ωB97M-V/SMD//B3LYP-D4 gives the aqueous-phase reaction between HCl and GaCl<sub>2</sub>(NH<sub>2</sub>)(H<sub>2</sub>O) forming NH<sub>3</sub> and GaCl<sub>3</sub>(H<sub>2</sub>O) (solutes in molecular (undissociated) form, 1 M in pure water, implicit solvation only) (remark: checked against only a few measurements) a change in Gibbs energy on reaction at 25 °C of -9.0 kJ/mol and an electronic reaction energy ΔE of -10.6 kJ/mol.